- orthorhombic MnNi₅Zn₆(001) surface (#71), thickness t = 5.6 Å: PBEsol average distance from each atom to its closest neighbor 2.436 Å, vertical distance between the film's topmost and bottommost nuclei 3.995 Å, minimum distance between any two atoms 2.374 Å
- monoclinic TiMo₂S₃Se₃ (#8), 2D sheet, 1-layer slab: HSE06+D3 average distance from each atom to its closest neighbor 2.415 Å, height difference Δz between the highest and lowest atoms 3.428 Å, lattice parameter a 3.253 Å, b lattice parameter 16.94 Å
- tetragonal Ti₂TaNi₂Al₅(100) surface (#127), thickness t = 4.3 Å: r²SCAN average distance from each atom to its closest neighbor 2.437 Å, vertical distance between the film's topmost and bottommost nuclei 3.554 Å, minimum distance between any two atoms 2.214 Å
- tetragonal Mg₃La₄Sc(110) surface (#123), thickness t = 8.2 Å: r²SCAN average distance from each atom to its closest neighbor 3.305 Å, vertical distance between the film's topmost and bottommost nuclei 5.677 Å, minimum distance between any two atoms 3.029 Å
- tetragonal ZrTi₂V₂N₅(001) surface (#139), thickness t = 10.6 Å: r²SCAN average distance from each atom to its closest neighbor 2.040 Å, vertical distance between the film's topmost and bottommost nuclei 8.675 Å, minimum distance between any two atoms 1.938 Å
- anatase TiO2 (I41/amd), (101) surface, 14.0 Å film: HSE06 average distance from each atom to its closest neighbor 1.864 Å, vertical distance between the film's topmost and bottommost nuclei 12.76 Å, minimum distance between any two atoms 1.766 Å
- LaAu2ZnGa2 (P-3m1), (11-20) surface, 8.8 Å film: r²SCAN average distance from each atom to its closest neighbor 2.694 Å, vertical distance between the film's topmost and bottommost nuclei 6.995 Å, minimum distance between any two atoms 2.542 Å
- Rb2PuCl6 (P-3m1), (10-10) surface, 6.3 Å film: PBEsol average distance from each atom to its closest neighbor 2.734 Å, vertical distance between the film's topmost and bottommost nuclei 4.081 Å, minimum distance between any two atoms 2.542 Å
- Lu₂Ni₂In, (100)-oriented slab, roughly 7 Å in thickness, outermost Lu sites occupied by Y: PBEsol average distance from each atom to its closest neighbor 2.583 Å, height difference Δz between the highest and lowest atoms 6.039 Å, d_NN between a substituted site and the rest of the film 2.659 Å
- tetragonal MgCoB(101) surface (#129), thickness t = 11.9 Å: r²SCAN average distance from each atom to its closest neighbor 2.164 Å, vertical distance between the film's topmost and bottommost nuclei 11.15 Å, minimum distance between any two atoms 1.895 Å
- alpha-quartz GeO₂(101̄1) surface, thickness t = 6.9 Å: HSE06 average distance from each atom to its closest neighbor 1.702 Å, vertical distance between the film's topmost and bottommost nuclei 5.518 Å, minimum distance between any two atoms 1.625 Å
- orthorhombic Ru₅Pt₂(010) surface (#71), thickness t = 5.7 Å: r²SCAN average distance from each atom to its closest neighbor 2.607 Å, vertical distance between the film's topmost and bottommost nuclei 3.732 Å, minimum distance between any two atoms 2.558 Å
- Mg4Pd3Au (R-3m), (11-20) surface, 6.7 Å film: r²SCAN average distance from each atom to its closest neighbor 2.688 Å, vertical distance between the film's topmost and bottommost nuclei 4.675 Å, minimum distance between any two atoms 2.620 Å
- cubic NiSeS(001) surface (#198), thickness t = 5.7 Å: r²SCAN average distance from each atom to its closest neighbor 2.276 Å, vertical distance between the film's topmost and bottommost nuclei 4.495 Å, minimum distance between any two atoms 2.259 Å
- tetragonal MnRh₅In₄(110) surface (#123), thickness t = 6.7 Å: PBEsol average distance from each atom to its closest neighbor 2.648 Å, vertical distance between the film's topmost and bottommost nuclei 4.800 Å, minimum distance between any two atoms 2.482 Å
- YBiO3 (R-3), (0001) surface, 19.7 Å film: HSE06 average distance from each atom to its closest neighbor 2.216 Å, vertical distance between the film's topmost and bottommost nuclei 17.44 Å, minimum distance between any two atoms 2.109 Å
- Zr5Mo (P4/mmm), (110) surface, 7.0 Å film: r²SCAN average distance from each atom to its closest neighbor 2.914 Å, vertical distance between the film's topmost and bottommost nuclei 4.604 Å, minimum distance between any two atoms 2.782 Å
- cubic PtGeTe(001) surface (#198), thickness t = 12.5 Å: r²SCAN average distance from each atom to its closest neighbor 2.520 Å, vertical distance between the film's topmost and bottommost nuclei 11.12 Å, minimum distance between any two atoms 2.384 Å
- tetragonal NpCuPO(100) surface (#129), thickness t = 5.6 Å: PBEsol average distance from each atom to its closest neighbor 2.214 Å, vertical distance between the film's topmost and bottommost nuclei 4.079 Å, minimum distance between any two atoms 2.133 Å
- tetragonal MnAuZn₂(100) surface (#119), thickness t = 4.0 Å: r²SCAN average distance from each atom to its closest neighbor 2.669 Å, vertical distance between the film's topmost and bottommost nuclei 2.299 Å, minimum distance between any two atoms 2.637 Å
- tetragonal CaScTiPt₂(100) surface (#119), thickness t = 13.1 Å: r²SCAN average distance from each atom to its closest neighbor 2.676 Å, vertical distance between the film's topmost and bottommost nuclei 11.22 Å, minimum distance between any two atoms 2.446 Å
- triclinic Ag₈Cu(010) surface (#2), thickness t = 9.7 Å: r²SCAN average distance from each atom to its closest neighbor 2.748 Å, vertical distance between the film's topmost and bottommost nuclei 8.805 Å, minimum distance between any two atoms 2.665 Å
- Pb5STe4 (C2/m), (100) surface, 12.9 Å film: HSE06 average distance from each atom to its closest neighbor 2.954 Å, vertical distance between the film's topmost and bottommost nuclei 12.05 Å, minimum distance between any two atoms 2.699 Å
- trigonal Th₂N₂S(112̄0) surface (#164), thickness t = 8.0 Å: HSE06 average distance from each atom to its closest neighbor 2.388 Å, vertical distance between the film's topmost and bottommost nuclei 6.029 Å, minimum distance between any two atoms 2.224 Å
- rhombohedral LaYPS(112̄0) surface (#160), thickness t = 10.1 Å: r²SCAN average distance from each atom to its closest neighbor 2.777 Å, vertical distance between the film's topmost and bottommost nuclei 8.277 Å, minimum distance between any two atoms 2.643 Å
- SrAg₂GaS₄, (100)-oriented slab, slab thickness of about 10 Å, indexed in the ordered cell, S atoms nearest the surface replaced with Se: PBEsol average distance from each atom to its closest neighbor 2.435 Å, height difference Δz between the highest and lowest atoms 9.716 Å, d_NN between a substituted site and the rest of the film 2.386 Å
- tetragonal RuRh₃(110) surface (#123), thickness t = 3.8 Å: r²SCAN average distance from each atom to its closest neighbor 2.520 Å, vertical distance between the film's topmost and bottommost nuclei 1.817 Å, minimum distance between any two atoms 2.423 Å
- tetragonal Zr₄IrGa(100) surface (#97), thickness t = 13.2 Å: r²SCAN average distance from each atom to its closest neighbor 2.736 Å, vertical distance between the film's topmost and bottommost nuclei 11.53 Å, minimum distance between any two atoms 2.585 Å
- hexagonal BaCeN₂(112̄0) surface (#194), thickness t = 9.1 Å: HSE06 average distance from each atom to its closest neighbor 2.361 Å, vertical distance between the film's topmost and bottommost nuclei 8.695 Å, minimum distance between any two atoms 2.225 Å
- trigonal Mn₂Co₃Ge(101̄0) surface (#164), thickness t = 3.5 Å: PBEsol average distance from each atom to its closest neighbor 2.322 Å, vertical distance between the film's topmost and bottommost nuclei 3.011 Å, minimum distance between any two atoms 2.246 Å
- KCuCl2, (11-20) film, about 10 Å thick (on the ordered crystal's own axes), with Na for the outermost K: PBEsol average distance from each atom to its closest neighbor 2.285 Å, height difference Δz between the highest and lowest atoms 6.735 Å, d_NN between a substituted site and the rest of the film 2.713 Å
- rhombohedral BaIr(112̄0) surface (#166), thickness t = 8.7 Å: PBEsol average distance from each atom to its closest neighbor 2.778 Å, vertical distance between the film's topmost and bottommost nuclei 6.824 Å, minimum distance between any two atoms 2.439 Å